α-quartz silicon(IV) oxide in P3221, defect pair of interstitial fluorine and interstitial hydrogen, most stable configuration of each charge state by r2SCAN (remark: the pair may not be bound; not checked against measurements) → relaxation volume (charge -2, Fermi level at the valence band top) 26.1 Å³, relaxation volume (charge -2, Fermi level at the conduction band bottom) -3.7 Å³, slope of the formation energy with tensile biaxial strain in the (001) plane (charge -2, Fermi level at the valence band top) -107 meV/%, slope of the formation energy with tensile strain under uniaxial stress along [100] (charge -2, Fermi level at the valence band top, minimum over orientations) -49 meV/%, slope of the formation energy with tensile strain under uniaxial stress along [100] (charge -2, Fermi level at the valence band top, maximum over orientations) -40 meV/%
aluminium in Fm-3m, substitutional Rh solute on the Al site at a coherent (111) twin boundary by r2SCAN (VASP) → relaxation volume (far from the fault) -6.6 Å³
ZrSiO4 in I41/amd, vacancy of O next to a vacancy of O, in its lowest form at each charge by r2SCAN (remark: not checked against measurements) → relaxation volume (charge +4, Fermi level at the valence band top) 5.4 Å³, relaxation volume (charge +4, Fermi level at the conduction band bottom) 23.1 Å³, slope of the formation energy with tensile biaxial strain in the (001) plane (charge +4, Fermi level at the valence band top) -118 meV/%, slope of the formation energy with tensile strain under uniaxial stress along [100] (charge +4, Fermi level at the valence band top) -56 meV/%
beta-gallia in C2/m, defect pair of lithium at the gallium position and interstitial hydrogen, most stable configuration of each charge state by r2SCAN (remark: not checked against measurements) → relaxation volume (charge +1, Fermi level at the valence band top) 3.7 Å³, relaxation volume (charge +1, Fermi level at the conduction band bottom) 11.0 Å³
4H-carborundum, defect pair of arsenic at the silicon position and a carbon-site vacancy, most stable configuration of each charge state by HSE06 (remark: not checked against measurements) → relaxation volume (charge 0) 1.1 Å³, slope of the formation energy with tensile biaxial strain in the (001) plane (charge 0) 19 meV/%, slope of the formation energy with tensile strain under uniaxial stress along [100] (charge 0, minimum over orientations) -67 meV/%, slope of the formation energy with tensile strain under uniaxial stress along [100] (charge 0, maximum over orientations) 157 meV/%
diamond cubic Si in Fd-3m, N on Si's site next to interstitial C, in its lowest form at each charge by DD-r2SCAN → relaxation volume (charge +1, Fermi level at the valence band top) -18.2 Å³, relaxation volume (charge +1, Fermi level at the conduction band bottom) -20.9 Å³, slope of the formation energy with tensile biaxial strain in the (001) plane (charge +1, Fermi level at the valence band top, minimum over orientations) 48 meV/%, slope of the formation energy with tensile biaxial strain in the (001) plane (charge +1, Fermi level at the valence band top, maximum over orientations) 330 meV/%, slope of the formation energy with tensile strain under uniaxial stress along [110] (charge +1, Fermi level at the valence band top, minimum over orientations) 10 meV/%, slope of the formation energy with tensile strain under uniaxial stress along [110] (charge +1, Fermi level at the valence band top, maximum over orientations) 223 meV/%
carbon in Fd-3m, interstitial chlorine, in the most stable geometry along its diffusion pathway by r2SCAN (remark: this method missed its lab check) → relaxation volume (charge +1, Fermi level at the valence band top) 18.5 Å³, relaxation volume (charge +1, Fermi level at the conduction band bottom) 19.3 Å³
C54 titanium disilicide, yttrium at the titanium position by RPBE (remark: not checked against measurements) → relaxation volume 16.0 Å³, slope of the formation energy with tensile biaxial strain in the (001) plane -199 meV/%, slope of the formation energy with tensile strain under uniaxial stress along [100] -92 meV/%
Ti2CN in I41/amd, interstitial hydrogen, lowest-energy site, H coordinated by 1 C by r2SCAN (remark: rough, from a coarse k-mesh) → relaxation volume 2.8 Å³
germanium-I, substitutional cobalt impurity, most stable configuration of each charge state by HSEsol → relaxation volume (charge -1, Fermi level at the valence band top) -3.0 Å³, relaxation volume (charge -1, Fermi level at the conduction band bottom) -10.8 Å³, slope of the formation energy with tensile biaxial strain in the (001) plane (charge -1, Fermi level at the valence band top) 18 meV/%, slope of the formation energy with tensile strain under uniaxial stress along [110] (charge -1, Fermi level at the valence band top, minimum over orientations) 9 meV/%, slope of the formation energy with tensile strain under uniaxial stress along [110] (charge -1, Fermi level at the valence band top, maximum over orientations) 9 meV/%
alpha-Ti in P63/mmc, Cd on Ti's site by r2SCAN (remark: the same calculation in PBEsol missed its lab check) → relaxation volume 2.5 Å³, slope of the formation energy with tensile biaxial strain in the (001) plane 9 meV/%, slope of the formation energy with tensile strain under uniaxial stress along [100] 3 meV/%
wurtzite gallium mononitride in P63mc, interstitial sulfur, in the most stable geometry along its diffusion pathway by r2SCAN (remark: a rival form or path lies close; not checked against measurements) → relaxation volume (charge 0) 20.5 Å³
indium gallium zinc oxide in P2/m, defect pair of antisite zinc on the gallium sublattice and interstitial hydrogen, cations ordered, energetically most favourable configuration at each charge by HSE06 (remark: not checked against measurements) → relaxation volume (charge 0) 7.1 Å³, slope of the formation energy with tensile biaxial strain in the (001) plane (charge 0) 1 meV/%, slope of the formation energy with tensile strain under uniaxial stress along [100] (charge 0) -4 meV/%
Nb in Im-3m, off-center F on Nb's site by r2SCAN → relaxation volume (216-site supercell) -3.7 Å³, distance from the defect atom to the nearest Nb atom 2.23 Å, displacement of the F defect atom from the center of its site 1.32 Å, Bader charge of the F defect atom -0.84 e
MnP-type NiSi in Pnma, Ir on Ni's site by PBEsol (remark: not checked against measurements) → relaxation volume 6.1 Å³, slope of the formation energy with tensile biaxial strain in the (001) plane -40 meV/%, slope of the formation energy with tensile strain under uniaxial stress along [100] -27 meV/%
AlSb in F-43m, P on Sb's site at the intrinsic stacking fault on (111), charge 0 by r2SCAN (VASP) → relaxation volume (far from the fault) -21.3 Å³
HfSiO4 in I41/amd, Bi on Hf's site, in its lowest form at each charge by r2SCAN (remark: not checked against measurements) → relaxation volume (charge -1, Fermi level at the valence band top) 14.7 Å³, relaxation volume (charge -1, Fermi level at the conduction band bottom) 10.7 Å³, slope of the formation energy with tensile biaxial strain in the (001) plane (charge -1, Fermi level at the valence band top) -288 meV/%, slope of the formation energy with tensile strain under uniaxial stress along [100] (charge -1, Fermi level at the valence band top) -137 meV/%
hcp Ru in P63/mmc, Li on Ru's site by RPBE (remark: the same calculation in PBEsol missed its lab check) → relaxation volume -1.1 Å³, slope of the formation energy with tensile biaxial strain in the (001) plane 49 meV/%, slope of the formation energy with tensile strain under uniaxial stress along [100] 18 meV/%
wurtzite AlN in P63mc, Os on Al's site, in its lowest form at each charge by HSE06 (remark: not checked against measurements) → relaxation volume (charge -1, Fermi level at the valence band top) 6.1 Å³, relaxation volume (charge -1, Fermi level at the conduction band bottom) -0.9 Å³, slope of the formation energy with tensile biaxial strain in the (001) plane (charge -1, Fermi level at the valence band top) -359 meV/%, slope of the formation energy with tensile strain under uniaxial stress along [100] (charge -1, Fermi level at the valence band top) -127 meV/%
ferroelectric orthorhombic hafnium dioxide, defect pair of nitrogen at the oxygen position and silicon at the hafnium position, most stable configuration of each charge state by r2SCAN (remark: not checked against measurements) → relaxation volume (charge +3, Fermi level at the valence band top) -1.7 Å³, relaxation volume (charge +3, Fermi level at the conduction band bottom) 3.6 Å³, slope of the formation energy with tensile biaxial strain in the (001) plane (charge +3, Fermi level at the valence band top) -44 meV/%, slope of the formation energy with tensile strain under uniaxial stress along [100] (charge +3, Fermi level at the valence band top) -19 meV/%
zinc-blende aluminium arsenide, arsenic-site vacancy, most stable configuration of each charge state by HSE06 (remark: not checked against measurements) → relaxation volume (charge +1, Fermi level at the valence band top) -11.7 Å³, relaxation volume (charge +1, Fermi level at the conduction band bottom) -15.1 Å³, slope of the formation energy with tensile biaxial strain in the (001) plane (charge +1, Fermi level at the valence band top) 58 meV/%, slope of the formation energy with tensile strain under uniaxial stress along [110] (charge +1, Fermi level at the valence band top) 28 meV/%
monoclinic ZrO2 in P21/c, interstitial N, in its lowest form at each charge by r2SCAN (remark: not checked against measurements) → relaxation volume (charge +1, Fermi level at the valence band top) 2.2 Å³, relaxation volume (charge +1, Fermi level at the conduction band bottom) 2.3 Å³, slope of the formation energy with tensile biaxial strain in the (001) plane (charge +1, Fermi level at the valence band top) -76 meV/%, slope of the formation energy with tensile strain under uniaxial stress along [100] (charge +1, Fermi level at the valence band top) 9 meV/%
L12 scandium trialuminide in Pm-3m, niobium at the scandium position by PBEsol (remark: not checked against measurements) → relaxation volume -6.5 Å³, slope of the formation energy with tensile biaxial strain in the (001) plane 58 meV/%, slope of the formation energy with tensile strain under uniaxial stress along [100] 24 meV/%
cubic yttrium(III) oxide in Ia-3, silicon at the yttrium position, most stable configuration of each charge state by r2SCAN (remark: not checked against measurements) → relaxation volume (charge -1, Fermi level at the valence band top) -0.7 Å³, relaxation volume (charge -1, Fermi level at the conduction band bottom) -5.0 Å³, slope of the formation energy with tensile biaxial strain in the (001) plane (charge -1, Fermi level at the valence band top, minimum over orientations) -15 meV/%, slope of the formation energy with tensile biaxial strain in the (001) plane (charge -1, Fermi level at the valence band top, maximum over orientations) 25 meV/%, slope of the formation energy with tensile strain under uniaxial stress along [110] (charge -1, Fermi level at the valence band top, minimum over orientations) -65 meV/%, slope of the formation energy with tensile strain under uniaxial stress along [110] (charge -1, Fermi level at the valence band top, maximum over orientations) 85 meV/%
elemental tantalum in Im-3m, Cl_i migration, highest saddle point along the three-dimensional migration path, Cl with 8 Ta in its first coordination shell by r2SCAN (remark: rough, from a coarse k-mesh) → relaxation volume 20.8 Å³
zinc-blende GaAs in F-43m, interstitial B, in the lowest form on its migration path by HSE06 (remark: a rival form or path lies close; the same calculation in r2SCAN missed its lab check) → relaxation volume (charge -1, Fermi level at the valence band top) 12.6 Å³, relaxation volume (charge -1, Fermi level at the conduction band bottom) -6.2 Å³
CaF2-type nickel disilicide, titanium at the nickel position by r2SCAN (remark: not checked against measurements) → relaxation volume 13.1 Å³, slope of the formation energy with tensile biaxial strain in the (001) plane -81 meV/%, slope of the formation energy with tensile strain under uniaxial stress along [100] -24 meV/%
Ru2Al3 in I4/mmm, aluminum interstitial by r2SCAN (remark: a host atom left its site as it relaxed) → relaxation volume (245-site supercell) 24.1 Å³, distance from the defect atom to the nearest Al atom 2.26 Å
periclase (magnesium monoxide), defect pair of lithium at the magnesium position and an oxygen-site vacancy, most stable configuration of each charge state by r2SCAN (remark: not checked against measurements) → relaxation volume (charge +1, Fermi level at the valence band top) 2.8 Å³, relaxation volume (charge +1, Fermi level at the conduction band bottom) 12.6 Å³, slope of the formation energy with tensile biaxial strain in the (001) plane (charge +1, Fermi level at the valence band top, minimum over orientations) -65 meV/%, slope of the formation energy with tensile biaxial strain in the (001) plane (charge +1, Fermi level at the valence band top, maximum over orientations) -29 meV/%, slope of the formation energy with tensile strain under uniaxial stress along [110] (charge +1, Fermi level at the valence band top, minimum over orientations) -31 meV/%, slope of the formation energy with tensile strain under uniaxial stress along [110] (charge +1, Fermi level at the valence band top, maximum over orientations) -14 meV/%
α-aluminium oxide, defect pair of nitrogen at the oxygen position and an oxygen-site vacancy, in the most stable geometry along its diffusion pathway by DD-r2SCAN (remark: a rival form or path lies close; not checked against measurements) → relaxation volume (charge -1, Fermi level at the valence band top) 1.8 Å³, relaxation volume (charge -1, Fermi level at the conduction band bottom) -6.3 Å³
copper in Fm-3m, substitutional gallium impurity by r2SCAN → relaxation volume (216-site supercell) 2.9 Å³, distance from the defect atom to the nearest Cu atom 2.55 Å, Bader charge of the Ga defect atom 0.27 e
B2 NiAl in Pm-3m, Ga on Ni's site by RPBE (remark: not checked against measurements) → relaxation volume 7.1 Å³, slope of the formation energy with tensile biaxial strain in the (001) plane -46 meV/%, slope of the formation energy with tensile strain under uniaxial stress along [100] -14 meV/%